Simulation summary

Formula & Case & Functional & Remark & ¹¹⁵In C_Q [MHz] \\
\hline
low-density amorphous InGaZnO$_{4}$ (5.24 g/cm³) & In atom (bonded to 5 O; 3.85 Å from the defect) at an O vacancy holding one H (charge +1; as H on metal; the missing O was bonded to 2 Ga and 1 Zn; nearest metals Ga at 1.8 Å, Ga at 2.1 Å, Zn at 2.7 Å, In at 3.6 Å and In at 3.9 Å) & HSE06 on r2SCAN geometries & such values missed their lab check, which had only other elements; a learned potential made the glass & -225 \\